{"compound": "SrCaMnS3", "space_group": "Pnma", "method": "r²SCAN", "conduction-band effective mass along b [m0]": 0.66, "electron m* (∥ a) [m0]": 0.89, "electron effective mass along c [m0]": 1.2}
{"compound": "W2Mo5Cr", "space_group": "P2/m", "method": "r²SCAN", "W 5d PDOS per atom integrated over occupied states": 4.8, "W 5d-band center vs. E_F (occupied states) [eV]": -3.02, "Mo 4d PDOS per atom integrated over occupied states": 5.2, "Mo 4d-band center vs. E_F (occupied states) [eV]": -2.95, "Cr 3d PDOS per atom integrated over occupied states": 5.0, "Cr 3d-band center vs. E_F (occupied states) [eV]": -2.24}
{"compound": "strontium hexahydroxocuprate(II) (Sr2Cu(OH)6)", "space_group": "P21/c", "method": "r²SCAN", "effective hole mass along a direction tilted 22° from the normal to the b–c plane [m0]": 13, "hole effective mass along the b axis [m0]": 18, "hole effective mass at 2° from [10−1] [m0]": 31}
{"compound": "Cs2CuICl6", "space_group": "I4/mmm", "method": "r²SCAN+rVV10", "minimum Cu–Cl interatomic distance [Å]": 2.21, "minimum I–Cl interatomic distance [Å]": 2.52, "minimum Cs–Cl interatomic distance [Å]": 3.81}
{"compound": "MgMn5O7F", "space_group": "R3m", "method": "r²SCAN+U", "band gap pressure coefficient [meV/GPa]": -9.3, "computed band gap volume deformation potential [eV]": 1.34, "computed direct-gap volume deformation potential a_V [eV]": 1.33, "volume dependence of the magnetic moment, ∂ln m/∂ln V": 0.17, "bulk modulus −V(∂P/∂V) [GPa]": 145}
{"compound": "PbMg3Br8", "space_group": "R-3m", "method": "r²SCAN+rVV10", "in-plane electron effective mass m*_ab [m0]": 0.42, "electron effective mass along c [m0]": 23}
{"compound": "Nd10S19", "space_group": "P42/n", "method": "r²SCAN", "volume per atom [Å^3/atom]": 22.5}
{"compound": "HgGa2SnCl8", "space_group": "R-3m", "method": "r²SCAN+rVV10", "occupied Sn 5s band center relative to the valence band maximum [eV]": -5.62, "Sn 5p PDOS per atom integrated over occupied states": 1.2, "Cl 3p PDOS per atom integrated over occupied states": 5.4, "occupied Cl 3p band center relative to the valence band maximum [eV]": -3.16}
{"compound": "TlCuTiTe3", "space_group": "P21/m", "method": "r²SCAN+rVV10", "Tl 6s PDOS per atom integrated over occupied states": 1.9, "occupied Tl 6s band center relative to the valence band maximum [eV]": -5.52, "Tl 6p PDOS per atom integrated over occupied states": 1.1, "Cu 3d PDOS per atom integrated over occupied states": 9.8, "occupied Cu 3d band center relative to the valence band maximum [eV]": -3.03, "Ti 3d PDOS per atom integrated over occupied states": 2.8}
{"compound": "Ba6MgZn5", "space_group": "Cmmm", "method": "r²SCAN", "volume-specific absorption cross-section σ_abs/V of a small sphere in H₂O (400–700 nm) [μm²/μm³]": 35, "volume-specific absorption cross-section σ_abs/V of a small sphere in H₂O (700–1350 nm) [μm²/μm³]": 8.9}
{"compound": "CaLa6Mg2", "space_group": "C2/m", "method": "r²SCAN", "elastic shear modulus [GPa]": 16.2, "elastic modulus [GPa]": 40.4, "transverse contraction ratio": 0.25, "density ρ [g/cm^3]": 4.79, "bulk modulus −V(∂P/∂V) [GPa]": 26.4, "universal anisotropy index (5G_V/G_R + K_V/K_R − 6)": 1.1}
{"compound": "LiZnBr3", "space_group": "P21/m", "method": "r²SCAN+rVV10 shifted to the HSE06 gap", "energy at which direct absorption first reaches 1 per micrometre [eV]": 4.81, "computed absorption onset energy minus bandgap [eV]": 0.07, "energy at which direct absorption first reaches 10 per micrometre [eV]": 5.48, "direct optical absorption coefficient α at λ = 589 nm [per μm]": 0.00, "theoretical maximum power conversion efficiency of a 0.5 μm thick solar cell from direct absorption [%]": 0.0}